First-principles data

With r²SCAN+rVV10, we obtain for the clean GaN(10-10) surface after uptake of 18.3 H atoms/nm² (0.99 nm² slab cell) (remark: a rebuilt layer, which a real surface needn't reach; from a provisional projection) a mean ICOHP of the intact N–Ga back bonds before modification, for surface N bonded to 1 H of the added atoms of -6.70 eV and a mean ICOHP of the intact N–Ga back bonds after modification, for surface N bonded to 1 added H of -5.61 eV.